Pd₄La₂AsP₃ [Amm2]; r2SCAN meta-GGA; mean P–neighbor distance (5 nearest neighbors): 2.448 Å